| formula | space group | case | functional | remark | result | observed |
|---|---|---|---|---|---|---|
| CuNiRuTa | No. 2 | - | HSE12s | - | DOS near EF (about ±0.4 eV) 0.225 states/eV per atom | - |
| alpha-GeTe | - | -1% uniaxial strain along [1-100] | HLE17 | - | theoretical bandgap energy 0.85 eV | unstrained GeTe (R3m): optical gap 0.5 eV |
| HfTiSnO6 | P312 | at 3 GPa | r²SCAN | - | theoretical bandgap energy 2.61 eV | - |
| Al2Cu3Ag2 | No. 12 | -3% uniaxial strain along [001] | r²SCAN | - | cell parameter a 9.320 Å; unit-cell parameter b 3.033 Å; lattice constant c 6.922 Å; mass density 7.843 g/cc; mean NN distance 2.547 Å; shortest bond length from Al to its first coordination sphere 2.540 Å | - |
| WMnBaO6 | No. 149 | +1% uniaxial strain along [11-20] | GW (G0W0 from r2SCAN) | - | theoretical bandgap energy 3.63 eV | - |
| Zn2ZrSi | No. 123 | - | vdW-DF2 | - | DOS near EF (about ±0.2 eV) 0.400 states/eV per atom; Fermi velocity averaged over the Fermi surface 6.113 10⁵ m/s; direction-averaged Drude plasma frequency 5.592 eV; in-plane Drude plasma frequency 5.791 eV; Drude ħω_p (c-axis component) 5.171 eV; direction-averaged ρλ 12.32 10⁻¹⁶ Ω m² | - |
| IrLiSe2 | No. 164 | on the lattice of LiIrS2 | r²SCAN | - | theoretical minimum direct band gap 1.196 eV | - |
| ScTeBr | No. 12 | - | r2SCAN+D3(BJ) | - | reciprocal of the direction-averaged inverse hole effective mass 0.579 m_e | - |
| VCu2LiSe4 | No. 111 | - | HSE | - | ΔEf -0.78 eV per atom | - |
| Nb3Ti | No. 71 | - | HSE | - | softest optical mode frequency at q = 0 (negative if unstable) 117.8 cm⁻¹ | - |
| In2SeS | No. 10 | - | SevenNet-0+D3(BJ) (machine-learned potential) | - | average volume per atom 28.1 Å3/atom | - |
| ZnPd2In | P4/mmm | - | GGA-PBEsol | - | bulk elastic modulus 151 GPa | - |
| Sn3SiGe4 | No. 38 | - | r²SCAN | - | average volume per atom 26.9 Å3/atom | - |
| Ni2PtCu3 | No. 156 | - | LAK | doubtful: it includes the strain energy of another functional's geometry | ΔEf 0.01 eV per atom | - |
| AgMg2BaSi | No. 107 | - | GGA-PBEsol | - | softest optical mode frequency at q = 0 (negative if unstable) 93.10 cm⁻¹; phonon-limited basal-plane resistivity at room temperature 21.48 μΩ·cm; c-axis ρe-ph at room temperature 16.98 μΩ·cm; λep 0.265; electron mean free path at room temperature 9.723 nm | - |
| Sn4Cr | No. 229 | on the lattice of CrAl4 | PBEsol+SOC | - | theoretical bandgap energy 0.00 eV | - |
| Ba2Ta2Se2OF2 | I4/mmm | - | DFT-LDA | - | average volume per atom 18.4 Å3/atom | - |
| La3P2S | P-3m1 | - | HSE12s | - | theoretical bandgap energy 0.00 eV | - |
| Nb5Ta2Ti | No. 139 | - | r²SCAN | - | ΔEf 0.02 eV per atom | - |
| V5Hf | No. 65 | - | GGA-PBEsol | - | mass density 8.362 g/cc; mean NN distance 2.505 Å; cell parameter a 4.436 Å; unit-cell parameter b 12.72 Å; lattice constant c 3.049 Å; average distance from the Hf site to its 14 nearest neighbors 2.881 Å | - |
| Cd2Mg2STe2Se | Amm2 | - | r²SCAN | - | average volume per atom 29.8 Å3/atom | - |
| ScCsGeBr6 | No. 149 | +1.5% shear strain between [11-20] and [0001] | GGA-PBEsol | - | softest optical mode frequency at q = 0 (negative if unstable) 21.94 cm⁻¹; average electronic part of the relative permittivity 3.680; directionally averaged long-wavelength refractive index 1.918 | - |
| Cs2GeCl5I | I4mm | - | GGA-PBEsol | - | softest optical mode frequency at q = 0 (negative if unstable) 36.24 cm⁻¹ | - |
| Cd5S2Se3 | No. 160 | +1% biaxial strain in the (0001) plane | Stillinger-Weber (force field) | - | average volume per atom 26.9 Å3/atom | - |
| Ba2ZnSeO6 | Fm-3m | - | HSE | - | softest optical mode frequency at q = 0 (negative if unstable) 122.7 cm⁻¹ | - |
| V2Nb3Ge | No. 65 | - | DFT-LDA | doubtful: it includes the strain energy of another functional's geometry | ΔEf -0.11 eV per atom | - |
| Ta2Mg3O8 | No. 166 | - | PET-OMAD-S+D3(BJ) (machine-learned potential) | - | bulk elastic modulus 129 GPa | - |
| LiNaClI | No. 9 | - | DFT-LDA | doubtful: it includes the strain energy of another functional's geometry | ΔEf -1.68 eV per atom | - |
| Al3PAs2 | I-4m2 | +1.6% biaxial strain in the (110) plane, other dimensions held | DFT-LDA | - | E(ε) − E(0) 5.954 meV/atom; ⟨σ∥⟩ (tension positive) 2.697 GPa | - |
| Mo2ZrHfSi2 | No. 8 | - | PET-MAD-S 1.6 (machine-learned potential) | without LO-TO splitting | highest phonon wavenumber at q = 0 (without LO–TO splitting) 388 cm⁻¹ | - |
| Sn2AsSe | No. 166 | on the lattice of Sn2AsTe | SevenNet-0 (machine-learned potential) | - | softest optical mode frequency at q = 0 (negative if unstable) -88.27 cm⁻¹ | - |
| ZrCu2Ni2Ga | Imm2 | - | GGA-PBEsol | - | DOS near EF (about ±0.2 eV) 0.704 states/eV per atom | - |